| crystal | symmetry | case | theory | remark | result | experiment |
|---|---|---|---|---|---|---|
| MgS | R3m | - | r2SCAN meta-GGA | - | lattice parameter a 4.019 Å; c-axis lattice parameter 29.19 Å; mass per unit volume 2.063 g/cc; average nearest-neighbor distance ⟨d$_{NN}$⟩ 2.450 Å | MgS (cubic, Fm-3m): density 2.68 g/cm³ (298 K) |
| PtAg$_{3}$ | P6$_{3}$/mmc | - | r2SCAN meta-GGA | - | mass per unit volume 12.91 g/cc; average nearest-neighbor distance ⟨d$_{NN}$⟩ 2.842 Å; lattice parameter a 5.719 Å; c-axis lattice parameter 4.710 Å; average of the 12 shortest interatomic distances from the Pt site 2.864 Å | - |
| AuGeAs | R3m | keeping the AuSiAs lattice | r2SCAN0 | - | calculated E$_{g}$ 1.7 eV | - |
| WRh6Sn | P4/mmm | - | PET-OMat-S (machine-learned potential) | - | second-order elastic constant C$_{44}$ 124.1 GPa; Poisson's ratio (Hill) 0.282; isotropic aggregate V$_{P}$ 5.374 km/s; S-wave velocity of the polycrystalline material 2.959 km/s; Θ$_{D}$ (elastic) 398.8 K | - |
| Ga$_{2}$SbBi | I$\bar{4}$2d | - | HSE06 hybrid DFT | - | cell volume per atom 30 A^3/atom | - |
| HfRu2Ge | P4/mmm | - | DFT (PBEsol) | without LO-TO splitting | highest phonon wavenumber at q = 0 (without LO–TO splitting) 237 cm^-1 | - |
| RhPt$_{2}$Cu | Pmmm | keeping the CoPt$_{2}$Cu lattice | HSE06 hybrid DFT | without LO-TO splitting | highest phonon wavenumber at q = 0 (without LO–TO splitting) 229 cm^-1 | - |
| Be$_{8}$Se$_{7}$O | P3m1 | - | DFT (PBEsol) | - | cell volume per atom 15 A^3/atom | - |